First-principles data

- Al1 Mo1 Ru2 (Fm-3m), W substitutional on Mo (W_Mo), 1 in 8: PBEsol energy of substitution -0.1 eV
- Al3BN4, sheet: rSCAN conduction band minimum below the vacuum level 2.2 eV
- Mo5 Nb1(0 1 0) slab (Cmmm), 4.5 Å film: PET-MAD-S 1.6 (machine-learned potential) γ_surf 2.7 J/m^2
- zincblende AlP (F-43m): PET-OMat-S (machine-learned potential) G_H 47.55 GPa, VRH-averaged elastic modulus E 119.5 GPa, elastic constant C11 125.8 GPa, elastic constant C12 60.16 GPa, elastic constant C44 60.99 GPa, Voigt-Reuss-Hill Poisson ratio ν_VRH 0.257